Au2CsK2P2Rb (#6) by hybrid DFT (HSE06) => average distance from Rb to its 15 nearest neighbors 3.808 angstrom, average distance from Cs to its 15 nearest neighbors 3.810 angstrom
Ag2K3RbSb2 (#6) by DFT (r2SCAN) => average distance from Rb to its 15 nearest neighbors 3.941 angstrom, average distance from K to its 15 nearest neighbors 3.945 angstrom
Au2CsK2RbSb2 (#6) by DFT (r2SCAN) => average distance from Rb to its 15 nearest neighbors 4.043 angstrom, average distance from Cs to its 15 nearest neighbors 4.028 angstrom